LDA run on α-AuTi, +0.8% uniaxial strain along [001] finished: density of states within about 0.2 eV of the Fermi level = 0.539 states/eV per atom, mean Fermi velocity = 4.202 10⁵ m/s
TPSS run on PdAlSn in F-43m finished: density of states within about 0.4 eV of the Fermi level = 0.323 states/eV per atom
HSE12 run on LaAlB2O6 in R-3 finished: computed band gap = 7.64 eV
v2-sregTM run on NiSbO2 in C2221 finished: density of states within about 0.2 eV of the Fermi level = 0.128 states/eV per atom, spin polarisation near the Fermi level = -73.12 %, largest spin moment on one atom = 0.968 μB
HSE06 run on Be2Li3NaS4 in Cm finished: lattice constant a = 11.71 Å, lattice constant b = 5.330 Å, lattice constant c = 5.764 Å, density = 2.014 g/cm³, mean distance to the nearest neighbour = 2.280 Å, β of the conventional cell = 119.4 °
PBEsol run on H2PdRb2 in I4/mmm finished: lowest optical phonon at the zone centre (negative if imaginary) = 45.78 cm⁻¹
HSE06 run on SrRuPb2O6 in R-3 finished: computed band gap = 0.00 eV
r²SCAN+rVV10 run on K2YO6I in Fm-3m, +3% biaxial strain in the (001) plane, other dimensions held finished: energy relative to the unstrained cell = 22.03 meV/atom, mean in-plane stress, positive in tension = 8.416 GPa